Computed values

HSE06 + spin-orbit coupling predicts that conduction electrons in SnZnMgSe$_{4}$ (#82) has a S (900 K, doping 1e+18 cm⁻³) of -457 μV K⁻¹, a S (900 K, doping 1e+19 cm⁻³) of -266 μV K⁻¹ and a S (900 K, doping 1e+20 cm⁻³) of -129 μV K⁻¹.
r2SCAN + spin-orbit coupling predicts that electrons in BiTeSe (C2/m) (remark: The undoped crystal's own electrons and holes change the coefficient by 10 μV/K or more up to 10¹⁹ per cm³ at 300 K, up to 10²⁰ at 600 K and up to 10²⁰ at 900 K, and the second set's often at heavier doping and lower temperature too. Those values, of which some even have their sign reversed, hang on the gap, and on giving electrons and holes the same relaxation time. r2SCAN usually makes a gap too narrow. HSE06 gives these bands a gap of 0.04 eV) has a S (900 K, doping 1e+18 cm⁻³) of -7 μV K⁻¹, a S (900 K, doping 1e+19 cm⁻³) of -22 μV K⁻¹, a S (900 K, doping 1e+20 cm⁻³) of -124 μV K⁻¹ and a S (900 K, doping 1e+21 cm⁻³) of -61 μV K⁻¹.
r2SCAN + spin-orbit coupling predicts that conduction electrons in AlNb$_{4}$C$_{3}$ MAX phase (remark: The undoped crystal's own electrons and holes change the coefficient by 10 μV/K or more up to 10²⁰ per cm³ at 300 K, up to 10²¹ at 600 K and up to 10²¹ at 900 K, and the second set's often at heavier doping and lower temperature too. Those values hang on the overlap, and on giving electrons and holes the same relaxation time. r2SCAN can close a real gap. HSE06 gives these bands no gap) has a S (900 K, doping 1e+18 cm⁻³) of -37 μV K⁻¹, a S (900 K, doping 1e+19 cm⁻³) of -37 μV K⁻¹, a S (900 K, doping 1e+20 cm⁻³) of -37 μV K⁻¹ and a S (900 K, doping 1e+21 cm⁻³) of -36 μV K⁻¹.
HSE06 + spin-orbit coupling gives conduction electrons in CdGeAsP (#24) a S (900 K, doping 1e+18 cm⁻³) of -333 μV K⁻¹, a S (900 K, doping 1e+19 cm⁻³) of -168 μV K⁻¹ and a S (900 K, doping 1e+20 cm⁻³) of -137 μV K⁻¹.